Calculated properties

We ran PBE on a neutral In vacancy in GaInAsSb [R3m] (28-atom cell) and found that its net spin moment of the cell is 0.990 μB and its largest spin moment on one atom is 0.211 μB.
We ran PBE on the (0 1 0) monoclinic BaSb₂ surface [C2/m] (5.1 Å film) and found that its density of states within about 0.2 eV of the Fermi level is 0.668 states/eV per atom.
When a free-standing 2D crystal of rhombohedral ScSbSe₂Te [R3m] (2 layers) is calculated with rev-vdW-DF2, the cleavage energy is 0.63 J/m2.
When substitutional S on the N site (S_N) (site 2 of 4) in alpha-Si₃N₄ [P31c] (1 in 16) is calculated with PBE (remark: doubtful), the substitution energy is 5.73 eV.
When the (0 1 0) face of lautite (CuAsS) [Pnma] (5.6 Å film) is calculated with MACE-MPA-0 (machine-learned potential), the surface energy is 0.34 J/m2.
When the (0 1 0) monoclinic HfTiO₄ surface [P2/c] (11.2 Å film) is calculated with HSE06, the electron affinity is 3.90 eV.
We ran PBE on the (0 1 0) monoclinic Li₂AgBr₃ surface [C2/m] (6.0 Å film) and found that its mean distance to the nearest neighbour is 2.619 Å, its distance between the film's outermost nuclei is 3.943 Å and its shortest distance between two atoms is 2.477 Å.
We ran PBEsol on the (11-20) rhombohedral CdZnO₂ surface [R3m] (6.9 Å film) and found that its electron affinity is 4.92 eV.
When monoclinic Sn₂GeSi₅ [Cm] is calculated with PBEsol, the lattice constant a is 7.028 Å, the lattice constant b is 4.058 Å and the lattice constant c is 26.68 Å.
When a neutral Al-on-Ga antisite (site 2 of 2) in Ga2AlAs3 [P3m1] (24-atom cell, from the pure elements) is calculated with revPBE (remark: doubtful: it includes the strain energy of another functional's geometry), the formation energy is -0.29 eV.
We ran PBE on the (110) surface of B2 CoFe [Pm-3m] (10.1 Å film) and found that its density of states within about 0.2 eV of the Fermi level is 0.646 states/eV per atom, its spin polarisation near the Fermi level is -48.76 % and its largest spin moment on one atom is 2.895 μB.
When cubic CrFeCoZn [F-43m] is calculated with MACE-MPA-0 (machine-learned potential), the formation energy is 0.23 eV/atom.
We ran MS2 on the (0 0 1) C54 TiSi₂ surface [Fddd] (10.6 Å film) and found that its work function is 3.71 eV. Experiment gives TiSi2 (Fddd) a work function of 3.95 eV.
We ran r2SCAN+D3(BJ) on a free-standing 2D crystal of triclinic Sn₃Se₂S₄ [P-1] (2 layers) and found that its cleavage energy is 0.29 J/m2.
We ran PBEsol on substitutional Cd on the Au site (Cd_Au) in cubic Ti₆IrAu [Pm-3] (1 in 4) and found that its substitution energy is 1.68 eV.
When tetragonal PbSnO₂ [P4/nmm] is calculated with rev-vdW-DF2, the volume is 19.3 Å³/atom.